| compound | symmetry | case | theory | remark | result |
|---|---|---|---|---|---|
| trigonal TaNb5S6 | #162 | (0001) plane strained biaxially by +2% | r2SCAN+SOC | - | atomic volume 15.9 Å3/atom |
| Ag2ZnSiO4 | I-42m | - | HSE06 | - | calculated electronic band gap 2.10 eV |
| Sn2GeSTe2 | P3m1 | - | PET-MAD-S 1.6 (machine-learned potential) | - | atomic volume 29.0 Å3/atom |
| half-Heusler TiPtGe | - | - | PBEsol+DMFT | - | largest local d moment surviving at long times in the paramagnet 0.058 Bohr magnetons; maximum equal-time d-shell moment 1.573 Bohr magnetons |
| trigonal ordered Ba0.25Sr1.75Au | #156 | - | SevenNet-l3i5 (machine-learned potential) | - | polycrystalline shear modulus in the Voigt-Reuss-Hill approximation 8.27 GPa; E_VRH 22.08 GPa; maximum zone-centre phonon frequency ω_max of the modelled cell 109.1 1/cm; ΔE_mix vs. P-3m1 Ba2Au and P-3m1 Sr2Au 4.055 meV per atom; Poisson's ratio (Hill) 0.335; vL (polycrystal) 2.661 km/s |
| tetragonal La2FeAlO6 | #87 | - | HSE06 | not the ground state; doubtful: two programs disagree under PBEsol | calculated electronic band gap 3.58 eV |
| tetragonal HfTa2Mo | #123 | - | GGA-PBEsol | - | density 14.77 g cm⁻³; ⟨dNN⟩ 2.804 angstrom; a 3.223 angstrom; cell length c 6.887 angstrom; average nearest-neighbor distance at the 14-coordinate Hf site 3.112 angstrom |
| tetragonal NbSiAs | #129 | (110) plane strained biaxially by -2% | GGA-PBEsol | - | average DOS within approximately ±0.2 eV of the Fermi level 0.190 states/eV per atom; direction-averaged Drude plasma frequency 2.387 eV; product of resistivity and electron mean free path, averaged over directions 39.22 10⁻¹⁶ Ω m²; strain energy 17.32 meV per atom; mean in-plane stress (negative in compression) -9.164 GPa |
| CaMgGe2Al | I-4m2 | - | MS1 | - | average DOS within approximately ±0.2 eV of the Fermi level 0.316 states/eV per atom |
| tetragonal Ru2Rh | #139 | - | r²SCAN | - | phonon-limited basal-plane resistivity at room temperature 7.792 μΩ·cm; c-axis ρe-ph at room temperature 10.29 μΩ·cm; 300 K electron mean free path 6.872 nm |
| monoclinic ordered MoSe0.5Te1.5 | #6 | +3% strain along [100], no Poisson relaxation | rVV10 | without LO-TO splitting | ω_max(Γ) 288 1/cm |
| orthorhombic ordered Hf0.5Ti0.5Ge2 | #38 | - | PET-OMat-S (machine-learned potential) | - | formation enthalpy -0.44 eV per atom |